Calculated properties

Formula & Space group & Case & Functional & Remark & Surface energy per unit area [J m-2] & expt. \\
\hline
orthorhombic CuSrP$_{3}$ & P2$_{1}$2$_{1}$2$_{1}$ & (101) facet & r²SCAN & - & 0.61 & - \\
tetragonal In$_{2}$TeO$_{6}$ & P4$_{2}$/mnm & (201) facet & r²SCAN & - & 1.38 & - \\
monoclinic V$_{2}$H & C2/m & (110) facet & r²SCAN & - & 2.41 & - \\
Zr8ON6 & Fm-3m & (100) surface & r²SCAN & - & 1.53 & - \\
fluorite-type Ga$_{2}$Pt & - & (111) facet & r²SCAN & - & 0.97 & - \\
orthorhombic AlMg$_{2}$Y$_{2}$LiB$_{12}$ & Pmc2$_{1}$ & (104) facet & r²SCAN & - & 1.96 & - \\
cubic Ag$_{3}$Ge$_{2}$Si$_{3}$P$_{6}$ & I$\bar{4}$3m & (110) facet & r²SCAN & - & 1.08 & - \\
monoclinic PdSe$_{2}$ & - & (100) facet & r²SCAN & - & 0.58 & - \\
tetragonal Al$_{2}$Ga$_{3}$ZnAs$_{6}$ & P$\bar{4}$m2 & (100) facet & r²SCAN & - & 0.75 & - \\
trigonal Al$_{3}$PtCo$_{2}$ & P$\bar{3}$m1 & (0001) facet & r²SCAN & - & 2.29 & - \\
β-Ge$_{3}$N$_{4}$ & - & (11$\bar{2}$0) facet & r²SCAN & - & 1.62 & - \\
monoclinic PtMgO$_{3}$ & C2/m & (001) facet & r²SCAN & - & 0.33 & - \\
monoclinic Nb$_{3}$TiTe$_{3}$I$_{5}$ & Cm & (100) facet & r²SCAN+rVV10 & - & 0.16 & - \\
orthorhombic Co$_{4}$YLu & Immm & (130) facet & r²SCAN & - & 1.87 & - \\
rhombohedral Nb$_{3}$TiO$_{6}$ & R$\bar{3}$ & (3$\bar{1}$$\bar{2}$1) facet & r²SCAN & - & 1.15 & - \\
orthorhombic Cr$_{5}$C$_{4}$N & Amm2 & (151) facet, no spin & PBEsol & - & 3.83 & - \\
Bi3Rh3O11 & Pn-3 & (100) surface & r²SCAN & - & 0.99 & - \\
MoO3 & R-3 & (10-11) surface & r²SCAN & - & 0.37 & - \\
tetragonal SnInAgSe$_{4}$ & I$\bar{4}$ & (114) facet & r²SCAN+rVV10 & - & 0.63 & - \\
monoclinic WV$_{2}$O$_{8}$ & Cm & (201) facet & r²SCAN+rVV10 & may be polar & 0.84 & - \\
alpha-Zr & P6$_{3}$/mmc & (21$\bar{3}$0) facet & r²SCAN+D4 & - & 1.88 & Zr (α (hcp), P63/mmc): mean surface energy = 1.9 J/m² \\
InGa3Sb4 & P-43m & (210) surface & r²SCAN+rVV10 & - & 0.76 & - \\
alpha-MoHg$_{2}$O$_{4}$ & - & (20$\bar{1}$) facet & r²SCAN & - & 0.30 & - \\
orthorhombic GaCs$_{3}$Sb$_{2}$ & Immm & (010) facet & r²SCAN & - & 0.14 & - \\